First-principles data

Within DFT-r2SCAN, Ba<sub>10</sub>TiRu<sub>4</sub>O<sub>20</sub> (Fmm2) is found to have a V/N of 15.3 Å3/atom.